Simulation summary

Formula & Case & Theory & Remark & Defect-induced Δ(E_band − EF) in cation plane 1 [eV] & Defect-induced Δ(E_band − EF) in cation plane 2 [eV] & Defect-induced Δ(E_band − EF) in cation plane 3 [eV] & Defect-induced Δ(E_band − EF) in cation plane 4 [eV] & Defect-induced Δ(E_band − EF) in cation plane 5 [eV] & Defect-induced Δ(E_band − EF) in cation plane 6 [eV] \\
\hline
a shorted capacitor of polar (Pca21) Hf0.5Zr0.5O2 (111) between Pt(111) electrodes & 6 cation planes thick, ordered alloy, fcc Pt strained to fit the film, abrupt single-domain model, polarization counted from cubic fluorite, polarized from bottom to top, with one O vacancy just above cation plane 4 from the bottom (by its place in the cubic fluorite), on a site that is threefold in the bulk, one per 45 Å², neutral cell, planes counted from the interface that the polarization points away from & r2SCAN+rVV10 & not checked against measurements; an electrode reconstructed; the defect may be spread over several sites & -0.23 & -0.24 & -0.45 & -0.45 & -0.40 & -0.14 \\